Calculated properties

Formula  Space group  Theory  Cell volume per atom [A^3/atom]
SnSc7S5  No. 63  r2SCAN  19.1